Calculated properties

- monoclinic HfO2 (space group P21/c), C on O's site next to a vacancy of O, on the O site with 4 Hf neighbours at a mean 2.20 Å and the O site with 3 Hf neighbours at a mean 2.08 Å, net spin 0 μB at charge +2 and 1 μB at charge +1, in a metastable form at charge +2: HISS (remark: one charge is never the lowest (negative U); a lower electronic state was found; one vibration describes it poorly; the host also self-traps holes; such values missed their lab check) FWHM at 0 K of the luminescence from hole capture by a centre of charge +1 0.44 eV
- sapphire (aluminum(III) oxide), Mo dopant on an Al site, net magnetization 2 μB (q = +1), 3 μB (q = 0): r²SCAN (remark: such values missed their lab check) PL FWHM (0 K, electron capture, initial charge +1) 0.75 eV, FWHM at 0 K of the luminescence from hole capture by a centre of charge 0 0.73 eV